r2SCAN+rVV10 predicts that Sr2P2S6·10H2O (P-1) has a bulk over shear modulus of 2.72, a longitudinal sound speed of 4.37 km/s, a transverse sound speed of 2.17 km/s, a mean sound speed of 2.44 km/s, a Debye temperature of 321 K and a minimum lattice thermal conductivity of 0.95 W/(m K).
r²SCAN gives ZrNi4Pt (F-43m) (remark: metallic, and in good metals electrons carry most of the heat) a bulk over shear modulus of 2.09, a longitudinal sound speed of 5.60 km/s, a transverse sound speed of 3.02 km/s, a mean sound speed of 3.37 km/s, a Debye temperature of 430 K and a minimum lattice thermal conductivity of 1.2 W/(m K).
r²SCAN predicts that rhombohedral Cr2S3 (R-3) has a bulk over shear modulus of 1.32, a longitudinal sound speed of 6.18 km/s, a transverse sound speed of 3.80 km/s, a mean sound speed of 4.19 km/s, a Debye temperature of 483 K and a minimum lattice thermal conductivity of 1.1 W/(m K).
r²SCAN predicts that Sc4NbRh5 (P4/mmm) (remark: metallic, and in good metals electrons carry most of the heat) has a bulk over shear modulus of 3.25, a longitudinal sound speed of 5.25 km/s, a transverse sound speed of 2.45 km/s, a mean sound speed of 2.76 km/s, a Debye temperature of 324 K and a minimum lattice thermal conductivity of 0.88 W/(m K).
r²SCAN gives AgRhO3 (Pmma) (remark: metallic, and in good metals electrons carry most of the heat) a bulk over shear modulus of 3.61, a longitudinal sound speed of 5.46 km/s, a transverse sound speed of 2.46 km/s, a mean sound speed of 2.77 km/s, a Debye temperature of 364 K and a minimum lattice thermal conductivity of 1.1 W/(m K).
r2SCAN+rVV10 predicts that Fr2Te (Fm-3m) has a bulk over shear modulus of 3.32, a longitudinal sound speed of 1.77 km/s, a transverse sound speed of 0.82 km/s, a mean sound speed of 0.92 km/s, a Debye temperature of 70 K and a minimum lattice thermal conductivity of 0.12 W/(m K).
r²SCAN predicts that ScSn (I41/amd) (remark: metallic, and in good metals electrons carry most of the heat) has a bulk over shear modulus of 1.49, a longitudinal sound speed of 4.96 km/s, a transverse sound speed of 2.95 km/s, a mean sound speed of 3.26 km/s, a Debye temperature of 343 K and a minimum lattice thermal conductivity of 0.75 W/(m K).
r²SCAN predicts that MgZrNiRh (F-43m) (remark: metallic, and in good metals electrons carry most of the heat) has a bulk over shear modulus of 5.17, a longitudinal sound speed of 4.97 km/s, a transverse sound speed of 1.95 km/s, a mean sound speed of 2.21 km/s, a Debye temperature of 263 K and a minimum lattice thermal conductivity of 0.79 W/(m K).
r2SCAN+rVV10 gives SnSb3 (R-3m) (remark: metallic, and in good metals electrons carry most of the heat) a bulk over shear modulus of 1.69, a longitudinal sound speed of 3.03 km/s, a transverse sound speed of 1.74 km/s, a mean sound speed of 1.94 km/s, a Debye temperature of 186 K and a minimum lattice thermal conductivity of 0.38 W/(m K).
r²SCAN gives La2Au4InSi3 (P-4m2) (remark: metallic, and in good metals electrons carry most of the heat) a bulk over shear modulus of 2.77, a longitudinal sound speed of 3.94 km/s, a transverse sound speed of 1.94 km/s, a mean sound speed of 2.18 km/s, a Debye temperature of 237 K and a minimum lattice thermal conductivity of 0.58 W/(m K).
r2SCAN+rVV10 gives KC6O3NH2Cl2 (P-1) a bulk over shear modulus of 2.34, a longitudinal sound speed of 3.12 km/s, a transverse sound speed of 1.63 km/s, a mean sound speed of 1.82 km/s, a Debye temperature of 227 K and a minimum lattice thermal conductivity of 0.62 W/(m K).
r²SCAN gives CaPd6Ge4 (P-6m2) (remark: metallic, and in good metals electrons carry most of the heat) a bulk over shear modulus of 3.14, a longitudinal sound speed of 4.76 km/s, a transverse sound speed of 2.25 km/s, a mean sound speed of 2.53 km/s, a Debye temperature of 297 K and a minimum lattice thermal conductivity of 0.80 W/(m K).
r²SCAN predicts that HoNiSn (P-62m) (remark: metallic, and in good metals electrons carry most of the heat) has a bulk over shear modulus of 1.76, a longitudinal sound speed of 4.36 km/s, a transverse sound speed of 2.48 km/s, a mean sound speed of 2.76 km/s, a Debye temperature of 305 K and a minimum lattice thermal conductivity of 0.72 W/(m K).
r²SCAN predicts that BaCu2(AsO4)2 (P21/c) has a bulk over shear modulus of 2.53, a longitudinal sound speed of 4.26 km/s, a transverse sound speed of 2.17 km/s, a mean sound speed of 2.43 km/s, a Debye temperature of 300 K and a minimum lattice thermal conductivity of 0.82 W/(m K).
r²SCAN gives Co2Pt (Pnma) (remark: metallic, and in good metals electrons carry most of the heat) a bulk over shear modulus of 2.28, a longitudinal sound speed of 5.01 km/s, a transverse sound speed of 2.64 km/s, a mean sound speed of 2.95 km/s, a Debye temperature of 378 K and a minimum lattice thermal conductivity of 1.1 W/(m K).
r2SCAN+rVV10 predicts that SbNS (P21/c) has a bulk over shear modulus of 1.96, a longitudinal sound speed of 2.12 km/s, a transverse sound speed of 1.17 km/s, a mean sound speed of 1.30 km/s, a Debye temperature of 124 K and a minimum lattice thermal conductivity of 0.25 W/(m K).
r²SCAN gives Ca2Ni15Zn2 (R-3m) (remark: metallic, and in good metals electrons carry most of the heat) a bulk over shear modulus of 2.07, a longitudinal sound speed of 5.65 km/s, a transverse sound speed of 3.06 km/s, a mean sound speed of 3.42 km/s, a Debye temperature of 438 K and a minimum lattice thermal conductivity of 1.2 W/(m K).
r2SCAN+rVV10 gives GaAl2Sb3 (Cc) a bulk over shear modulus of 1.73, a longitudinal sound speed of 4.65 km/s, a transverse sound speed of 2.65 km/s, a mean sound speed of 2.95 km/s, a Debye temperature of 286 K and a minimum lattice thermal conductivity of 0.59 W/(m K).
r²SCAN gives pseudobrookite-type Ga2TiO5 a bulk over shear modulus of 2.60, a longitudinal sound speed of 7.55 km/s, a transverse sound speed of 3.81 km/s, a mean sound speed of 4.27 km/s, a Debye temperature of 570 K and a minimum lattice thermal conductivity of 1.7 W/(m K).
r²SCAN gives Zn3TeO6 (R-3) a bulk over shear modulus of 3.52, a longitudinal sound speed of 5.53 km/s, a transverse sound speed of 2.51 km/s, a mean sound speed of 2.83 km/s, a Debye temperature of 376 K and a minimum lattice thermal conductivity of 1.2 W/(m K).
r²SCAN gives LaCoRu (Imma) (remark: metallic, and in good metals electrons carry most of the heat) a bulk over shear modulus of 3.05, a longitudinal sound speed of 3.96 km/s, a transverse sound speed of 1.89 km/s, a mean sound speed of 2.13 km/s, a Debye temperature of 241 K and a minimum lattice thermal conductivity of 0.62 W/(m K).
r2SCAN+rVV10 gives Sr6Sn2NF (Fm-3m) a bulk over shear modulus of 1.21, a longitudinal sound speed of 4.35 km/s, a transverse sound speed of 2.73 km/s, a mean sound speed of 3.01 km/s, a Debye temperature of 295 K and a minimum lattice thermal conductivity of 0.59 W/(m K).
r²SCAN gives Mg2Pt9Zn (P4/mmm) (remark: metallic, and in good metals electrons carry most of the heat) a bulk over shear modulus of 2.59, a longitudinal sound speed of 4.34 km/s, a transverse sound speed of 2.19 km/s, a mean sound speed of 2.46 km/s, a Debye temperature of 296 K and a minimum lattice thermal conductivity of 0.80 W/(m K).
r²SCAN predicts that cubic double perovskite Sr2AlNbO6 has a bulk over shear modulus of 1.58, a longitudinal sound speed of 7.87 km/s, a transverse sound speed of 4.61 km/s, a mean sound speed of 5.11 km/s, a Debye temperature of 668 K and a minimum lattice thermal conductivity of 1.8 W/(m K).